orthorhombic TaNb3Ni4Pt4 (space group No. 25); r2SCAN (remark: doubtful: it includes the strain energy of another functional's geometry); NbNiPt–TaNiPt mixing energy (Pmmn endmembers as reference) 0.295 meV/atom
monoclinic Sn2Ge7C3 (space group No. 8), neutral vacant germanium site (VGe) (site 2 of 7), 48-atom supercell, elemental reference states; MACE-MPA-0 (machine-learned potential); defect formation energy 1.03 eV
(110)-oriented orthorhombic SrScAgSSe2 surface (space group No. 63), 3.8 Å thin film; PBEsol; surface energy σ 0.71 J/m^2
hexagonal YNi2Ge (space group No. 194); MACE-MPA-0 (machine-learned potential); arithmetic mean of the Voigt and Reuss shear moduli 59.16 GPa; VRH Young's modulus 148.2 GPa; elastic stiffness constant C11 216.3 GPa; elastic stiffness constant C12 82.72 GPa; elastic stiffness constant C13 46.87 GPa; elastic stiffness constant C33 142.0 GPa
zinc-blende CdTe (space group F-43m), Nb substituting for Cd, 6.25% Nb; PBEsol+DMFT; maximum long-time d-shell magnetic moment in the paramagnetic phase 2.492 Bohr magnetons; max. d-shell μ_inst 2.773 Bohr magnetons
orthorhombic In2Ga2As3Sb (space group No. 25), germanium dopant on a gallium site (GeGa) (next to 4 As), 1 out of 8; WC (remark: doubtful: it includes the strain energy of another functional's geometry); energy of substitution 0.86 eV
(100)-oriented tetragonal TiPdNiAu surface (space group No. 119), 7.7 Å thin film; optB86b-vdW; E_vac − EF 4.69 eV
ZrSc7Si (space group Fmm2); PBEsol; heat of formation -0.14 eV atom⁻¹
(100)-oriented tetragonal BaMnIrAs2 surface (space group No. 119), 5.9 Å thin film; HSE06 (remark: not the ground state); net spin moment 0.81 μB/atom
monoclinic Ca2Ag3AuGe2S4Se4 (space group No. 3); PBEsol (remark: doubtful: it relaxed to a cell whose proportions differ from the given one's by over 8%); calculated energy gap 0.22 eV
monoclinic MnCuSn2S6 (space group No. 6); PBEsol+DMFT; maximum long-time d-shell magnetic moment in the paramagnetic phase 4.185 Bohr magnetons; max. d-shell μ_inst 4.272 Bohr magnetons
trigonal Pb6S5Te (space group No. 164); ωB97X; calculated widest band gap in the vicinity of the Fermi level 4.758 eV; calculated E_LUMO − E_HOMO 4.758 eV
hexagonal Sc5Si3 (space group No. 193), rhodium dopant on a scandium site (RhSc) (8-fold site), 1 out of 20; PBEsol; energy of substitution -0.04 eV
Hf4ZnAlN2 (space group P-6m2); PBEsol; heat of formation -1.10 eV atom⁻¹
In4PAsSb2 (space group P-4m2), neutral In-on-Sb antisite, 32-atom cell, from the pure elements; MS0 (remark: doubtful: it includes the strain energy of another functional's geometry); defect formation energy 1.28 eV
AgGa4Al3 (space group P-1), neutral Al vacancy (10-fold site), 32-atom cell; PBEsol; density of electronic states g(E) within roughly 0.4 eV on either side of the Fermi level 0.383 states/eV per atom
(11-20)-oriented hexagonal TaSi2 surface, 3.2 Å thin film; r2SCAN; calculated energy gap 0.00 eV; vs observed: bulk TaSi2 (P6222): band gap = 0 eV (a metal, no gap)
(010)-oriented monoclinic TaNbN surface (space group No. 11), 6.2 Å thin film; PBEsol; E_vac − EF 3.65 eV
(010)-oriented monoclinic RuSbAs surface (space group No. 14), 12.8 Å thin film; HSEsol; calculated direct band gap 0.629 eV
rhombohedral BaLaNO (space group No. 160); r2SCAN+rVV10; heat of formation -2.17 eV atom⁻¹
monoclinic InGa2AsSb2 (space group No. 6), neutral vacant indium site (VIn) (next to 1 As and 3 Sb), 24-atom supercell, elemental reference states; PBEsol+D3(BJ) (remark: doubtful: it includes the strain energy of another functional's geometry); defect formation energy 2.06 eV
Al4P3As (space group Amm2), neutral P vacancy (site 3 of 4), 32-atom cell; PBEsol+D3 (remark: doubtful: the k-mesh, or the interpolation on it, may be too coarse); total magnetization of the cell 1 Bohr magnetons; largest single-site spin moment (m_max) 0.199 Bohr magnetons
(010)-oriented orthorhombic Cr4Ni surface (space group No. 69), 7.7 Å thin film; N12; density of electronic states g(E) within roughly 0.2 eV on either side of the Fermi level 1.270 states/eV per atom
rhombohedral MnNi2Al4 (space group No. 166), silver dopant on a nickel site (AgNi), 1 out of 8; PBEsol; energy of substitution 1.45 eV
triclinic Sb4As2S3Se6 (space group No. 2); HSE06+D3(BJ); calculated energy gap 0.54 eV
rock salt CaO, scandium dopant on a calcium site (ScCa), 1 out of 16; LDA (remark: doubtful); total magnetization of the cell 0.359 Bohr magnetons; largest single-site spin moment (m_max) 0.071 Bohr magnetons
rhombohedral La5Y3S8 (space group No. 166); vdW-DF3-opt2; calculated E_LUMO − E_HOMO 0.000 eV
tetragonal ZrPd5As (space group No. 123), neutral arsenic on the palladium site (AsPd) (12-fold site), 28-atom supercell, elemental reference states; r2SCAN+rVV10; defect formation energy 1.40 eV
AgBO2 (space group C2/c), (001) surface, 7.6 Å film; HSE12; calculated direct band gap 4.232 eV
monoclinic GaAl4P2Sb3 (space group No. 8); PBEsol; compression modulus 64 GPa
(11-20)-oriented trigonal ScTlGeBr6 surface (space group No. 149), 3.5 Å thin film; PBEsol; surface energy σ 0.17 J/m^2
tetragonal Y2CuZnAs2O2 (space group No. 115), gallium dopant on a zinc site (GaZn), 1 out of 4; r2SCAN; density of electronic states g(E) within roughly 0.4 eV on either side of the Fermi level 0.176 states/eV per atom